Relaxed structures from a DFT study of these cases:
- an O vacancy with added H near the interface of orthorhombic HfO2(100) on amorphous SiO2
- an O vacancy near the interface of orthorhombic HfO2(100) on amorphous SiO2

They can include metastable forms and reference structures, such as a clean host or a free molecule. Learned potentials proposed many of the starting structures, and made any amorphous part.

A periodic cell (HHf50O173Si37, net moment 1 μB), relaxed in r2SCAN:
261
Lattice="11.2608 0 0 0.0512 11.2991 0 0 0 25.829" pbc="T T T"
O 9.648 7.992 -0.001
O 11.164 10.24 0.029
O 6.711 1.089 0.133
O 2.872 6.026 0.164
O 4.938 7.653 0.202
O 9.276 1.918 0.295
O 0.34 6.775 0.32
O 7.241 8.855 0.255
O 4.858 4.148 0.415
O 2.452 10.928 0.38
Hf 2.412 1.855 0.936
Hf 9.08 4.126 0.941
Hf 1.091 4.966 0.945
Hf 3.551 9.303 1.069
Hf 11.259 8.591 1.179
Hf 6.814 10.699 1.242
Hf 5.885 2.801 1.346
Hf 4.627 5.886 1.273
Hf 10.433 0.627 1.43
Hf 8.204 7.394 1.393
O 8.766 10.714 1.738
O 4.233 1.602 1.771
O 10.871 3.691 1.832
O 6.566 6.19 1.859
O 1.861 8.428 1.881
O 0.96 1.104 2.446
O 7.685 3.326 2.41
O 2.029 3.408 2.423
O 5.326 10.063 2.382
O 9.903 7.911 2.545
O 8.871 5.596 2.56
O 4.169 7.889 2.623
O 6.476 1.022 2.715
O 3.241 5.577 2.658
O 11.008 10.203 2.668
O 0.737 6.108 2.935
O 5.308 3.989 3.03
O 7.492 8.642 2.981
O 3.028 10.682 3.017
O 9.778 1.623 3.115
Hf 4.606 0.52 3.59
Hf 0.275 2.853 3.605
Hf 7.05 5.1 3.627
Hf 2.439 7.306 3.598
Hf 9.251 9.673 3.699
Hf 5.645 8.574 3.944
Hf 7.93 1.817 4.009
Hf 3.434 4.066 4.005
Hf 10.281 6.282 3.998
Hf 1.273 10.858 3.969
O 3.489 1.966 4.449
O 10.304 4.225 4.505
O 5.811 6.503 4.454
O 1.265 8.761 4.485
O 8.075 11.059 4.517
O 0.516 1.304 5.023
O 7.284 3.566 5.044
O 9.546 8.088 5.036
O 5.057 10.325 5.001
O 2.75 5.812 5.102
O 1.679 3.551 5.202
O 8.445 5.819 5.186
O 3.924 8.062 5.207
O 10.685 10.356 5.25
O 6.168 1.3 5.304
O 4.669 4.249 5.711
O 0.184 6.518 5.708
O 6.931 8.789 5.671
O 2.456 11.052 5.712
O 9.135 2.025 5.754
Hf 4.591 6.332 6.225
Hf 0.09 8.608 6.215
Hf 2.31 1.813 6.259
Hf 9.068 4.086 6.279
Hf 6.842 10.857 6.266
Hf 10.326 0.648 6.609
Hf 1.367 5.128 6.64
Hf 8.114 7.409 6.581
Hf 3.639 9.648 6.588
Hf 5.851 2.872 6.652
O 10.902 3.98 7.146
O 6.418 6.205 7.09
O 1.92 8.482 7.137
O 4.125 1.734 7.166
O 8.668 10.782 7.151
O 0.852 1.147 7.598
O 9.916 7.929 7.625
O 5.396 10.205 7.609
O 7.621 3.43 7.701
O 3.177 5.642 7.66
O 8.749 5.673 7.809
O 4.319 7.929 7.773
O 11.047 10.161 7.837
O 1.996 3.394 7.893
O 6.52 1.148 7.951
O 7.529 8.543 8.306
O 3.068 10.769 8.344
O 9.749 1.753 8.411
O 5.251 3.93 8.416
O 0.787 6.237 8.357
Hf 2.619 7.32 8.812
Hf 4.735 0.64 8.934
Hf 0.188 2.929 8.931
Hf 6.918 5.199 8.897
H 0.509 8.613 8.883
Hf 9.206 9.722 8.882
Hf 10.162 6.381 9.178
Hf 5.712 8.67 9.247
Hf 1.237 10.932 9.153
Hf 3.433 3.994 9.344
Hf 7.912 1.928 9.352
O 1.171 8.68 9.591
O 5.649 6.572 9.657
O 10.232 4.322 9.797
O 3.507 1.959 9.938
O 8.295 11.227 9.945
O 0.578 1.292 10.108
O 2.748 5.786 10.223
O 9.576 8.151 10.194
O 5.179 10.42 10.178
O 7.269 3.703 10.392
O 8.358 5.963 10.37
O 3.823 8.178 10.414
O 10.748 10.321 10.375
O 6.152 1.437 10.604
O 1.596 3.567 10.589
O 6.981 8.913 10.913
O 11.183 6.527 11.03
O 2.324 10.915 10.999
O 4.63 4.272 11.058
O 9.098 2.199 11.168
Hf 4.406 6.389 11.432
Hf 2.164 1.606 11.503
Hf 9.004 4.269 11.49
Hf 0.144 8.591 11.542
Hf 9.945 0.393 11.667
Hf 6.66 10.905 11.669
Hf 8.205 7.546 11.808
Hf 1.273 5.349 11.86
Hf 5.879 3.034 12.122
O 6.343 6.365 12.118
Hf 3.174 9.353 12.158
O 10.81 4.021 12.498
O 0.277 1.49 12.597
O 8.421 11.009 12.551
O 3.445 1.095 12.949
O 3.095 5.69 12.898
O 9.842 8.161 12.901
O 8.739 5.807 12.964
O 10.951 10.29 12.972
O 5.082 10.363 12.987
O 6.069 1.245 13.12
O 4.571 7.746 13.103
O 1.887 3.294 13.25
O 7.442 3.804 13.213
Si 0.272 2.893 13.384
Si 6.058 7.241 13.522
O 7.246 8.288 13.495
O 4.556 3.419 13.618
Si 4.737 0.495 13.728
O 0.836 5.892 13.78
Si 10.274 9.261 14.037
O 2.567 9.739 14.013
Si 7.772 5.163 14.123
Si 2.324 6.074 14.348
Si 3.153 3.484 14.38
O 6.441 6.029 14.582
O 10.98 2.7 14.845
O 0.274 8.617 14.816
Si 1.85 8.853 15.134
O 9.157 9.616 15.145
O 2.859 4.829 15.232
O 2.58 7.404 15.208
O 4.71 0.623 15.366
O 2.82 2.305 15.452
O 8.655 4.992 15.461
O 0.374 0.295 15.94
Si 11.017 1.764 16.16
Si 4.068 1.785 16.334
O 9.474 7.352 16.438
O 5.013 3.117 16.499
O 9.467 1.547 16.571
Si 9.188 8.941 16.633
O 1.818 9.52 16.629
Si 9.372 5.764 16.702
O 10.766 5.003 17.025
Si 0.594 10.462 17.111
O 7.457 3.083 17.249
O 0.54 2.615 17.29
O 7.769 9.156 17.431
O 10.45 9.657 17.382
Si 5.997 3.576 17.698
Si 8.638 2.161 17.809
O 3.664 1.356 17.854
Si 11.029 3.794 18.09
O 6.054 5.152 18.107
O 8.596 5.561 18.089
O 0.952 11.27 18.47
O 7.974 0.953 18.642
O 9.673 3.081 18.664
Si 7.051 8.906 18.89
O 5.54 2.75 19.009
Si 7.293 5.796 18.973
O 5.438 9.065 19.165
Si 4.242 1.839 19.31
O 0.648 4.303 19.319
O 7.268 7.366 19.277
O 1.236 6.887 19.659
Si 8.409 0.093 19.934
O 7.777 9.931 19.913
Si 0.331 10.935 19.925
O 10.044 11.284 19.957
O 4.729 0.546 20.125
O 0.508 9.354 20.077
O 3.275 2.654 20.349
Si 1.142 5.419 20.342
O 7.445 5.046 20.39
O 3.053 8.714 20.368
Si 1.52 8.217 20.546
Si 4.658 8.778 20.579
O 2.619 5.098 20.881
O 0.975 0.466 21.108
O 7.992 0.907 21.241
O 5.064 4.358 21.164
O 5.166 7.423 21.313
Si 3.553 3.902 21.385
O 0.174 5.497 21.645
Si 4.684 0.178 21.705
Si 6.561 4.613 21.666
O 5.024 9.9 21.695
O 1.075 7.915 22.078
O 3.256 0.469 22.338
O 7.197 3.26 22.253
Si 7.238 1.666 22.411
Si 1.682 0.682 22.527
O 5.756 1.04 22.549
O 6.48 5.765 22.807
Si 0.449 6.598 22.807
Si 5.449 7.017 22.859
O 3.37 3.678 22.988
O 1.381 2.155 23.13
O 4.071 6.689 23.623
O 1.237 10.898 23.64
O 10.349 6.763 23.654
O 6.168 8.216 23.708
O 8.106 1.412 23.76
O 1.604 6.189 23.846
Si 2.514 2.86 24.099
Si 2.81 6.953 24.636
O 3.317 1.748 24.932
O 2.639 8.484 25.132
Si 7.911 1.933 25.249
Si 10.145 6.441 25.243
Si 5.87 8.687 25.208
Si 1.15 11.08 25.226
O 1.882 3.589 25.465
O 10.64 4.79 25.495
O 7.417 3.433 25.604
O 5.198 10.112 25.593
O 0.593 1.249 25.75
O 8.6 5.898 25.79

A periodic cell (HHf50O173Si37, net moment 1 μB), relaxed in r2SCAN:
261
Lattice="11.2608 0 0 0.0512 11.2991 0 0 0 25.829" pbc="T T T"
O 11.153 10.239 0.022
O 6.699 1.09 0.125
O 2.863 6.024 0.164
O 4.925 7.65 0.207
O 9.265 1.919 0.289
O 0.329 6.772 0.324
O 7.229 8.852 0.258
O 4.848 4.151 0.411
O 2.44 10.927 0.376
Hf 2.399 1.852 0.936
Hf 9.068 4.126 0.942
Hf 1.081 4.963 0.943
Hf 3.539 9.304 1.074
Hf 11.247 8.591 1.176
Hf 6.801 10.7 1.237
Hf 5.872 2.801 1.341
Hf 4.613 5.884 1.282
Hf 10.421 0.626 1.423
Hf 8.193 7.393 1.395
O 8.752 10.714 1.733
O 4.22 1.601 1.768
O 10.86 3.695 1.83
O 6.552 6.192 1.862
O 1.847 8.429 1.884
O 0.947 1.101 2.438
O 7.669 3.329 2.404
O 2.015 3.407 2.422
O 5.313 10.061 2.377
O 9.893 7.91 2.543
O 8.859 5.598 2.567
O 4.15 7.888 2.63
O 6.462 1.022 2.707
O 3.22 5.577 2.661
O 10.995 10.201 2.662
O 0.722 6.111 2.948
O 5.29 3.996 3.026
O 7.479 8.638 2.984
O 3.014 10.678 3.011
O 9.765 1.627 3.105
Hf 4.591 0.519 3.587
Hf 0.265 2.85 3.6
Hf 7.03 5.107 3.631
Hf 2.418 7.306 3.604
Hf 9.24 9.669 3.697
Hf 5.63 8.568 3.943
Hf 7.917 1.816 3.997
Hf 3.417 4.068 4.011
Hf 10.269 6.286 4.008
Hf 1.259 10.848 3.967
O 3.472 1.968 4.441
O 10.295 4.224 4.505
O 5.797 6.505 4.466
O 1.243 8.752 4.497
O 8.064 11.061 4.51
O 0.505 1.298 5.006
O 7.266 3.563 5.034
O 9.528 8.084 5.031
O 5.039 10.323 4.994
O 2.727 5.815 5.111
O 1.663 3.554 5.214
O 8.431 5.811 5.192
O 3.913 8.057 5.224
O 10.67 10.35 5.243
O 6.149 1.3 5.291
O 9.121 2.024 5.744
O 4.648 4.255 5.716
O 0.158 6.512 5.747
O 6.915 8.799 5.665
O 2.445 11.047 5.707
Hf 2.29 1.804 6.258
Hf 9.066 4.072 6.266
Hf 4.545 6.335 6.259
Hf 0.07 8.612 6.25
Hf 6.83 10.861 6.256
Hf 10.314 0.637 6.598
Hf 5.837 2.873 6.634
Hf 8.076 7.413 6.561
Hf 3.628 9.644 6.588
Hf 1.353 5.123 6.659
O 6.391 6.21 7.093
O 1.898 8.507 7.146
O 4.111 1.738 7.157
O 10.889 3.974 7.155
O 8.642 10.785 7.152
O 0.83 1.134 7.573
O 9.864 7.924 7.603
O 5.389 10.201 7.602
O 7.609 3.43 7.684
O 3.13 5.652 7.678
O 8.735 5.673 7.806
O 4.263 7.94 7.817
O 10.999 10.171 7.809
O 6.501 1.154 7.936
O 1.984 3.38 7.896
O 7.508 8.53 8.307
O 3.066 10.771 8.343
O 9.737 1.754 8.405
O 5.244 3.939 8.403
O 0.751 6.223 8.445
Hf 4.72 0.642 8.92
Hf 0.184 2.891 8.926
Hf 6.907 5.194 8.885
Hf 2.504 7.404 8.88
Hf 9.21 9.701 8.874
Hf 10.105 6.399 9.134
Hf 1.221 10.806 9.133
Hf 5.688 8.677 9.231
Hf 7.899 1.912 9.324
Hf 3.43 4.005 9.316
O 5.67 6.573 9.665
O 1.217 8.723 9.696
O 10.256 4.34 9.795
O 3.523 1.963 9.935
O 8.263 11.219 9.93
O 0.61 1.237 10.076
O 2.764 5.783 10.236
O 9.571 8.121 10.18
O 5.17 10.432 10.176
O 7.274 3.693 10.371
O 8.356 5.954 10.366
O 10.7 10.333 10.367
O 3.875 8.175 10.463
O 6.152 1.448 10.6
O 1.607 3.544 10.578
O 6.968 8.928 10.909
O 4.638 4.273 11.048
O 2.318 10.877 11.026
O 9.11 2.196 11.141
O 11.079 6.486 11.279
Hf 4.449 6.395 11.422
Hf 2.175 1.566 11.471
Hf 9.011 4.245 11.456
Hf 0.278 8.688 11.518
Hf 6.676 10.925 11.646
Hf 9.951 0.404 11.659
Hf 8.189 7.579 11.774
Hf 1.408 5.265 11.866
Hf 5.889 3.039 12.108
O 6.378 6.362 12.125
H 10.555 6.444 12.114
Hf 3.235 9.369 12.174
O 10.83 4.024 12.482
O 8.433 11.012 12.545
O 0.295 1.5 12.579
O 9.877 8.184 12.837
O 3.462 1.091 12.934
O 3.154 5.677 12.92
O 8.804 5.819 12.935
O 10.988 10.314 12.958
O 5.11 10.366 12.991
O 6.085 1.253 13.113
O 4.604 7.732 13.123
O 1.91 3.317 13.233
O 7.475 3.82 13.181
Si 0.291 2.898 13.369
Si 6.094 7.236 13.533
O 7.277 8.289 13.494
O 4.578 3.416 13.619
Si 4.756 0.502 13.724
O 0.879 5.877 13.758
Si 10.303 9.261 14
O 2.641 9.753 14.048
Si 7.831 5.169 14.097
Si 3.176 3.485 14.379
Si 2.353 6.077 14.358
O 6.503 6.027 14.583
O 11.015 2.706 14.836
O 0.309 8.614 14.767
Si 1.878 8.861 15.129
O 9.186 9.605 15.112
O 2.876 4.825 15.24
O 2.596 7.404 15.216
O 4.727 0.629 15.362
O 2.827 2.3 15.437
O 8.718 4.984 15.431
O 0.385 0.3 15.935
Si 11.035 1.773 16.152
Si 4.072 1.784 16.328
O 9.493 7.352 16.422
O 5.014 3.118 16.494
O 9.48 1.568 16.552
Si 9.195 8.941 16.606
O 1.81 9.513 16.629
Si 9.395 5.764 16.69
O 10.791 5.016 17.036
Si 0.593 10.465 17.106
O 7.462 3.086 17.241
O 0.555 2.621 17.288
O 7.771 9.153 17.398
O 10.446 9.665 17.366
Si 6 3.573 17.692
O 3.661 1.359 17.846
Si 8.65 2.17 17.797
Si 11.046 3.798 18.092
O 6.052 5.149 18.1
O 8.591 5.556 18.059
O 0.948 11.272 18.466
O 7.996 0.955 18.627
O 9.684 3.089 18.655
Si 7.057 8.908 18.863
O 5.544 2.742 19.001
Si 7.297 5.797 18.956
O 5.444 9.063 19.153
Si 4.24 1.839 19.304
O 0.663 4.3 19.325
O 7.278 7.368 19.25
O 1.251 6.886 19.66
Si 8.417 0.094 19.923
O 7.788 9.932 19.882
Si 0.336 10.933 19.924
O 10.051 11.284 19.969
O 4.717 0.541 20.116
O 0.515 9.352 20.071
O 3.278 2.658 20.345
Si 1.151 5.42 20.347
O 7.448 5.056 20.378
O 3.062 8.722 20.37
Si 1.53 8.219 20.546
Si 4.669 8.781 20.573
O 2.625 5.099 20.893
O 0.99 0.464 21.1
O 7.98 0.902 21.227
O 5.071 4.352 21.157
O 5.171 7.425 21.309
Si 3.56 3.9 21.387
O 0.174 5.502 21.642
Si 4.686 0.179 21.698
Si 6.568 4.617 21.656
O 5.047 9.905 21.684
O 1.08 7.916 22.078
O 7.214 3.266 22.236
O 3.26 0.454 22.343
Si 7.238 1.672 22.399
Si 1.687 0.678 22.526
O 5.75 1.06 22.534
O 6.479 5.765 22.799
Si 0.447 6.602 22.807
Si 5.446 7.016 22.857
O 3.38 3.673 22.989
O 1.388 2.155 23.122
O 4.066 6.688 23.619
O 1.23 10.897 23.635
O 10.346 6.765 23.654
O 6.161 8.213 23.712
O 8.098 1.414 23.752
O 1.6 6.188 23.847
Si 2.515 2.859 24.098
Si 2.806 6.952 24.637
O 3.312 1.745 24.934
O 2.631 8.482 25.133
Si 7.9 1.934 25.243
Si 10.136 6.44 25.243
Si 5.858 8.682 25.211
Si 1.139 11.079 25.221
O 1.875 3.588 25.462
O 10.629 4.788 25.492
O 7.406 3.434 25.598
O 5.186 10.109 25.591
O 0.582 1.248 25.743
O 8.59 5.897 25.792
O 9.637 7.99 25.826

A periodic cell (HHf50O173Si37, charge -1), relaxed in r2SCAN:
261
Lattice="11.2608 0 0 0.0512 11.2991 0 0 0 25.829" pbc="T T T"
O 9.638 7.963 0.001
O 11.163 10.209 0.021
O 6.707 1.051 0.125
O 2.866 6.006 0.159
O 4.923 7.631 0.215
O 9.275 1.872 0.264
O 0.336 6.75 0.321
O 7.229 8.832 0.261
O 4.862 4.129 0.399
O 2.448 10.911 0.389
Hf 9.072 4.093 0.938
Hf 2.404 1.824 0.952
Hf 1.089 4.946 0.973
Hf 3.541 9.298 1.123
Hf 11.252 8.563 1.182
Hf 5.873 2.771 1.337
Hf 4.615 5.855 1.282
Hf 6.81 10.674 1.262
Hf 10.427 0.595 1.427
Hf 8.192 7.365 1.399
O 8.763 10.682 1.73
O 4.228 1.57 1.773
O 10.867 3.652 1.82
O 6.555 6.164 1.854
O 1.848 8.398 1.89
O 0.956 1.06 2.436
O 7.673 3.292 2.391
O 2.017 3.367 2.422
O 5.321 10.023 2.4
O 9.895 7.877 2.542
O 3.206 5.533 2.638
O 8.863 5.566 2.551
O 4.148 7.851 2.645
O 6.465 0.99 2.705
O 10.998 10.169 2.664
O 0.719 6.073 2.933
O 5.294 3.969 3.008
O 7.48 8.607 2.982
O 3.023 10.634 3.003
O 9.768 1.592 3.096
Hf 4.607 0.477 3.611
Hf 0.272 2.81 3.602
Hf 7.032 5.079 3.629
Hf 2.421 7.267 3.617
Hf 9.246 9.632 3.707
Hf 7.926 1.78 3.998
Hf 3.43 4.03 4.009
Hf 10.265 6.254 4.008
Hf 5.63 8.532 3.969
Hf 1.267 10.802 3.978
O 3.479 1.925 4.436
O 10.295 4.189 4.481
O 5.795 6.469 4.454
O 1.246 8.708 4.497
O 8.065 11.025 4.502
O 0.51 1.253 4.994
O 7.271 3.525 5.025
O 9.527 8.048 5.026
O 5.031 10.284 5.015
O 2.733 5.768 5.083
O 1.667 3.508 5.18
O 8.432 5.779 5.166
O 3.91 8.015 5.243
O 10.68 10.307 5.244
O 6.152 1.256 5.275
O 9.121 1.98 5.733
O 4.66 4.207 5.702
O 0.163 6.474 5.732
O 6.916 8.767 5.662
O 2.446 10.991 5.71
Hf 2.291 1.754 6.255
Hf 9.07 4.038 6.254
Hf 4.543 6.299 6.286
Hf 0.071 8.576 6.27
Hf 6.833 10.822 6.269
Hf 10.304 0.587 6.605
Hf 5.862 2.824 6.629
Hf 1.36 5.07 6.626
Hf 8.087 7.385 6.567
Hf 3.599 9.577 6.648
O 10.899 3.897 7.102
O 6.402 6.181 7.075
O 8.647 10.723 7.129
O 4.122 1.699 7.155
O 1.872 8.459 7.176
O 0.823 1.091 7.561
O 3.126 5.582 7.618
O 9.873 7.888 7.594
O 5.392 10.159 7.625
O 7.642 3.375 7.685
O 1.996 3.314 7.821
O 8.739 5.625 7.755
O 10.997 10.14 7.834
O 6.509 1.127 7.925
O 4.248 7.89 7.855
O 7.516 8.492 8.296
O 9.733 1.639 8.41
O 5.293 3.907 8.367
O 0.752 6.119 8.431
O 3.046 10.738 8.37
Hf 4.745 0.58 8.912
Hf 0.18 2.821 8.879
Hf 6.963 5.144 8.868
Hf 9.215 9.705 8.926
Hf 2.412 7.312 8.981
Hf 10.102 6.358 9.123
Hf 3.47 3.917 9.204
Hf 5.716 8.62 9.222
Hf 1.183 10.754 9.195
Hf 7.929 1.888 9.375
O 5.713 6.534 9.621
O 10.162 4.202 9.677
O 1.216 8.75 9.748
O 3.551 1.917 9.883
O 8.124 11.169 9.879
O 0.643 1.209 10.084
O 2.932 5.647 10.111
O 9.6 8.114 10.146
O 5.11 10.366 10.22
O 8.317 5.956 10.317
O 1.591 3.516 10.436
O 7.312 3.68 10.412
O 10.647 10.357 10.428
O 3.895 8.097 10.498
O 6.151 1.421 10.615
O 6.987 8.885 10.901
O 4.697 4.188 11.012
O 10.802 6.21 11.09
O 2.377 10.889 11.103
O 9.156 2.185 11.176
Hf 2.221 1.632 11.419
Hf 4.564 6.283 11.352
Hf 9.119 4.326 11.453
Hf 1.324 5.351 11.538
Hf 0.44 8.136 11.532
Hf 6.693 10.889 11.637
Hf 10.033 0.41 11.759
Hf 8.322 7.576 11.774
Hf 3.419 9.404 12.01
Hf 5.967 3.062 12.118
O 6.432 6.342 12.121
O 0.428 1.581 12.544
O 10.861 4.074 12.53
O 8.414 11.005 12.503
O 3.084 5.824 12.685
O 9.931 8.42 12.786
O 3.485 1.251 12.94
O 8.818 5.896 12.984
O 6.102 1.281 13.143
O 1.975 3.444 13.142
O 4.647 7.756 13.072
O 5.003 10.424 13.074
O 7.533 3.857 13.217
Si 0.397 2.966 13.339
O 0.864 6.479 13.31
O 7.305 8.337 13.436
O 10.864 10.753 13.383
Si 6.139 7.269 13.487
O 4.636 3.632 13.63
Si 4.739 0.611 13.74
H 1.722 10.769 13.887
Si 2.308 6.396 14.034
Si 10.229 9.436 14.023
Si 7.851 5.218 14.116
O 2.43 10.144 14.139
Si 3.185 3.743 14.289
O 6.529 6.098 14.59
O 11.167 2.757 14.823
O 0.221 8.755 14.834
O 2.685 5.128 14.995
O 2.635 7.67 14.992
Si 1.766 9.006 15.166
O 9.07 9.591 15.152
O 4.662 0.799 15.373
O 2.86 2.621 15.435
O 8.711 5.039 15.483
O 0.45 0.359 15.989
Si 11.11 1.846 16.138
Si 4.061 2.002 16.311
O 9.538 1.686 16.497
O 5.067 3.274 16.536
O 9.525 7.384 16.51
Si 9.163 8.962 16.637
Si 9.405 5.795 16.741
O 1.762 9.541 16.707
O 10.807 5.04 17.062
Si 0.548 10.525 17.165
O 0.618 2.669 17.298
O 7.507 3.129 17.306
O 7.743 9.144 17.445
O 10.387 9.751 17.39
O 3.618 1.541 17.818
Si 8.717 2.203 17.785
Si 6.053 3.634 17.759
Si 11.094 3.825 18.109
O 8.639 5.584 18.138
O 6.105 5.197 18.207
O 0.817 0.047 18.522
O 8.113 0.928 18.558
O 9.746 3.092 18.681
Si 7.045 8.917 18.907
O 5.576 2.756 19.033
Si 7.36 5.836 19.051
O 5.423 9.015 19.147
Si 4.225 1.904 19.294
O 0.722 4.314 19.339
O 7.343 7.407 19.362
O 1.269 6.898 19.673
Si 8.402 0.129 19.926
O 7.702 10.003 19.911
Si 0.307 10.944 19.983
O 4.638 0.552 20.058
O 0.537 9.364 20.054
O 10.013 11.219 20.116
O 3.301 2.715 20.372
Si 1.181 5.436 20.369
O 3.059 8.732 20.409
O 7.507 5.081 20.467
Si 1.528 8.229 20.564
Si 4.666 8.78 20.583
O 2.653 5.144 20.94
O 0.975 0.481 21.137
O 7.935 1.046 21.145
O 5.102 4.392 21.196
O 5.171 7.436 21.33
Si 3.59 3.941 21.428
Si 4.668 0.202 21.646
O 0.181 5.506 21.644
O 5.073 9.937 21.645
Si 6.591 4.657 21.726
O 1.042 7.934 22.084
O 3.258 0.443 22.332
O 7.214 3.313 22.339
Si 7.217 1.711 22.394
O 5.722 1.111 22.464
Si 1.694 0.685 22.552
Si 0.438 6.605 22.817
O 6.49 5.812 22.854
Si 5.437 7.046 22.885
O 3.402 3.685 23.022
O 1.41 2.164 23.139
O 4.056 6.698 23.625
O 1.244 10.89 23.645
O 8.067 1.363 23.732
O 10.335 6.744 23.658
O 6.132 8.261 23.719
O 1.602 6.2 23.84
Si 2.537 2.857 24.126
Si 2.8 6.957 24.654
O 3.33 1.728 24.94
O 2.623 8.482 25.149
Si 7.903 1.891 25.233
Si 5.846 8.681 25.238
Si 1.151 11.055 25.235
Si 10.138 6.412 25.252
O 1.89 3.572 25.483
O 10.638 4.766 25.496
O 7.417 3.394 25.583
O 5.176 10.102 25.631
O 0.59 1.225 25.744
O 8.591 5.866 25.787
